Calculated properties

[r²SCAN] 211 MAX phase Nb2AlC, with the lattice vectors of Nb2GaC: DOS near E_F (about ±0.2 eV) = 0.381 states/eV per atom
[GGA-PBEsol] cadmium telluride, at 1 GPa: effective mass of electrons = 0.06 mₑ; vs measured: CdTe (F-43m) at ambient pressure: electron mass 0.11 m_e (298 K)
[r2SCAN+SOC] cubic Laves phase SrRh2: E_form = -0.3 eV atom⁻¹
[DFT-LDA] ZrS (space group P-6m2), on the lattice of TiS: lowest optical phonon frequency at Γ (imaginary shown as negative) = 442.6 cm-1
[TPSS] NiCuAl2 (space group R3m, no. 160) (remark: doubtful): mean carrier speed at the Fermi energy = 5.067 10⁵ m/s
[GGA-PBEsol] zincblende cadmium selenide (space group F-43m, no. 216), at 3 GPa: unit-cell edge length a = 5.979 angstrom, theoretical density = 5.946 g/cc, average nearest-neighbor distance = 2.589 angstrom, min. Se–1NN distance = 2.589 angstrom, d_max from Se to its first coordination shell = 2.589 angstrom, (V − V_0)/V_0 = -4.971 %; vs measured: CdSe (cubic, F-43m) at ambient pressure: a = 6.05 Å (300 K); CdSe (sphalerite, F-43m) at ambient pressure: density 5.674 g/cm³
[GGA-PBEsol] CdHgSSe (space group P3m1): V/N = 27 Å3/atom
[PBE+D3] fluorite calcium fluoride, uniaxial [001] strain of +1%: strain energy per atom = 0.586 meV per atom, uniaxial stress σ (positive in tension) = 1.355 GPa
[GW (G₀W₀@PBE)] ordered In0.5Al0.5Sb (space group P-4m2, no. 115), biaxially strained by -2.25% in the (001) plane: calculated direct band gap = 1.171 eV
[DFT-LDA] gamma-TiAl (space group P4/mmm), +3% biaxial strain in the (001) plane: lowest optical phonon frequency at Γ (imaginary shown as negative) = 279.1 cm-1
[GGA-PBEsol] rocksalt zirconium nitride (space group Fm-3m, no. 225): DOS near E_F (about ±0.4 eV) = 0.326 states/eV per atom, VRH shear modulus G = 159.4 GPa, E_VRH = 399.6 GPa, elastic modulus C11 = 579.5 GPa, elastic modulus C12 = 115.3 GPa, elastic modulus C44 = 123.5 GPa; vs measured: shear modulus 153 GPa (rock salt, average shear modulus), Young's modulus 510 GPa (fcc), C11 471 GPa (rock salt), C12 88 GPa (rock salt), C44 138 GPa (rock salt)
[GW (G₀W₀@PBE)] PtS (space group P42/mmc), +3% uniaxial strain along [001], other dimensions held (remark: doubtful: the gap is so narrow that the bands may be crossed or inverted): calculated energy gap = 0.1 eV; vs measured: unstrained PtS (P42/mmc): optical gap 0.8 eV (298 K)